DFT results

crystal, space group, theory, min. optical phonon freq. at Γ (imag. as negative) [cm-1]
K2Sb2ZrS6, P-3, PBEsol, 63.77